First-principles data

Sc5SeS5 (C2/m) by DFT (r2SCAN) => ΔHf -2.12 eV/atom
V3Si0.25Sn0.75 (Pm-3n, No. 223), random solid solution by DFT (r2SCAN) => ΔHf -0.21 eV/atom
RbS3 (P21/c) by r2SCAN+rVV10 => ΔHf -0.64 eV/atom
Mg4W2O9 (C2/c) by r2SCAN+U => ΔHf -2.62 eV/atom
Ga8BiAs7 (F-43m) by DFT (r2SCAN) => ΔHf -0.36 eV/atom
Y0.35Sc0.65VO4 (I41/a, No. 88), random solid solution by DFT (r2SCAN) => ΔHf -3.16 eV/atom
C13H7CdNO5 (P-1, No. 2) by r2SCAN+rVV10 => ΔHf -0.37 eV/atom
CuAl0.367Sc0.633O2 (P63/mmc, No. 194), random solid solution by DFT (r2SCAN) => ΔHf -2.44 eV/atom